Calculated properties

Calculations on Co2Ni3Si10 [Immm, orthorhombic] (+3% strain along [100], no Poisson relaxation) with r2SCAN yield a mean distance to the nearest neighbour of 2.311 Å, a shortest distance from Co to its first shell of neighbours of 2.292 Å and a longest distance from Co to its first shell of neighbours of 2.336 Å.